LaAgGa6 (space group P4/mmm) | r²SCAN | energy of formation: -0.38 eV per atom
SnBi<sub>2</sub>Se<sub>2</sub>Te<sub>2</sub> (space group R3m, no. 160) | LDA (remark: doubtful: it includes the strain energy of another functional's geometry) | energy of formation: -0.23 eV per atom
LaRuIrGa<sub>2</sub> (space group I-4m2, no. 119) | GGA-PBEsol | energy of formation: -0.57 eV per atom
In<sub>2</sub>Se (space group Cmcm, no. 63) | HSE | energy of formation: -0.34 eV per atom
Mg2V3O8 (space group P63mc) | r²SCAN (remark: doubtful: the cells may differ in a second way, such as a distortion that only some of them made, so their differences needn't come from the stated change) | energy of formation: -2.73 eV per atom
In<sub>5</sub>P<sub>4</sub>Sb (space group Cm, no. 8) | HSE | energy of formation: -0.29 eV per atom
PdPbF<sub>6</sub> (space group R-3m, no. 166) | MS0 | energy of formation: -1.79 eV per atom
ScBiS<sub>2</sub> (space group C2/c, no. 15) | GGA-PBEsol | energy of formation: -1.29 eV per atom
Cs<sub>2</sub>KRbPt<sub>2</sub>C<sub>4</sub> (space group Cm, no. 8) | LDA (remark: doubtful: it includes the strain energy of another functional's geometry) | energy of formation: 0.00 eV per atom
MgMoO4 (space group P21/c) | r²SCAN | energy of formation: -2.42 eV per atom [lab value: MgMoO4 (C2/m): formation enthalpy -329.9 kcal/mol (298 K)]
Y<sub>2</sub>PtCu (space group Amm2, no. 38) | HSE | energy of formation: -0.87 eV per atom
Sr<sub>2</sub>AuP (space group Fm-3m, no. 225) | WC | energy of formation: -0.95 eV per atom
MgSc2Zr (space group P4mm) | r²SCAN | energy of formation: 0.01 eV per atom
Y<sub>2</sub>Pt<sub>6</sub>B (space group Fm-3m, no. 225) | r²SCAN+rVV10 | energy of formation: -1.04 eV per atom
CaLi<sub>2</sub>InS<sub>4</sub> (space group I-42m, no. 121) | r²SCAN+D3(BJ) | energy of formation: -1.32 eV per atom
V6AlSb (space group Pm-3) | OFR2 (remark: doubtful: it includes the strain energy of another functional's geometry) | energy of formation: -0.19 eV per atom
Rb<sub>4</sub>AuBr<sub>3</sub> (space group Cmmm, no. 65) | GGA-PBEsol | energy of formation: -1.40 eV per atom
As2SiO5 (space group Cmc21) | HSE | energy of formation: -1.77 eV per atom
ZnCd3Se2Te2 (space group Cmm2) | GGA-PBEsol | energy of formation: -0.47 eV per atom
InHgBi2As2 (space group Pm) | HSE | energy of formation: 0.06 eV per atom
LiCa<sub>2</sub>NSe (space group P4/mmm, no. 123) | PBEsol+D3 | energy of formation: -1.50 eV per atom
CdBePH (space group P3m1) | r²SCAN | energy of formation: 0.03 eV per atom
SnTi3CGe3 (space group P3m1) | GGA-PBEsol | energy of formation: 0.34 eV per atom
AgBi<sub>3</sub>O<sub>6</sub> (space group P2/m, no. 10) | r²SCAN | energy of formation: -0.97 eV per atom